DFT results

r2SCAN+rVV10 predicts that K₂Ca₂SbP (P4mm) has a Bader partial charge averaged over K sites of 0.76 e, a Bader partial charge averaged over Ca sites of 1.36 e, a Bader partial charge averaged over Sb sites of -2.09 e and a Bader partial charge averaged over P sites of -2.15 e.
DFT-r2SCAN predicts that TmTiO₃Cl (C2/m) has a Bader partial charge averaged over Tm sites of 2.21 e, a Bader partial charge averaged over Ti sites of 2.34 e, a Bader partial charge averaged over O sites of -1.26 e and a Bader partial charge averaged over Cl sites of -0.77 e.
DFT-r2SCAN predicts that La₂Pd₈Sb (Amm2) has a Bader partial charge averaged over La sites of 1.68 e, a Bader partial charge averaged over Pd sites of -0.45 e and a Bader partial charge averaged over Sb sites of 0.21 e.
DFT-r2SCAN gives CsMoO₂F₃ (Imma) a Bader partial charge averaged over Cs sites of 0.95 e, a Bader partial charge averaged over Mo sites of 2.91 e, a Bader partial charge averaged over O sites of -0.86 e and a Bader partial charge averaged over F sites of -0.72 e.
DFT-r2SCAN predicts that Au₆GaGe (P1̄) has a Bader partial charge averaged over Au sites of -0.22 e, a Bader partial charge averaged over Ga sites of 0.77 e and a Bader partial charge averaged over Ge sites of 0.53 e.
DFT-r2SCAN gives Sr₃YB₂₄ (Pmmm) a Bader partial charge averaged over Sr sites of 1.52 e, a Bader partial charge averaged over Y sites of 2.01 e and a Bader partial charge averaged over B sites of -0.27 e.
DFT-r2SCAN predicts that Ba₂PtSn₃ (Pmm2) has a Bader partial charge averaged over Ba sites of 1.31 e, a Bader partial charge averaged over Pt sites of -1.32 e and a Bader partial charge averaged over Sn sites of -0.43 e.
DFT-r2SCAN gives TiMnSi₄ (P2) a Bader partial charge averaged over Ti sites of 1.21 e, a Bader partial charge averaged over Mn sites of 0.33 e and a Bader partial charge averaged over Si sites of -0.38 e.